We ran r²SCAN+rVV10 on a shorted thin-film capacitor of wurtzite-structured Al$_{0.67}$Sc$_{0.33}$N(0001) with N-terminated NbN(111) as top and bottom electrodes (film thickness 8 cation planes, less abundant cation ordered in zigzag chains, rock-salt-structured NbN strained in-plane to match the film, atomically sharp interfaces, single-domain state) (remark: not checked against measurements; the electrode is strained by up to 5.0%; an electrode reconstructed) and found that its out-of-plane electric field in the film (negative when opposite to the polarization) is -0.6 MV/cm.